First-principles data

(111) cleavage with B occupying interstitial sites on the fracture plane in iridium (Fm$\bar{3}$m, cubic) (1 B per 4 primitive in-plane unit cells (planar density 3.91 × 10¹⁴ cm⁻²), electrically neutral cell, fracture plane between layers initially 2.22 Å apart) was studied in RPBE on rescaled r²SCAN geometries (remark: not checked against measurements), where its change in rigid work of separation per B atom relative to the pure crystal equals -0.71 eV, its peak cohesive stress in unrelaxed cleavage, approximated by the stress at r2SCAN's peak-stress opening equals 32.4 GPa and its estimated change in peak cohesive stress (σ$_{max}$ − σ$_{max}$,pure)/σ$_{max}$,pure at the r2SCAN peak-traction opening equals -13.2 %.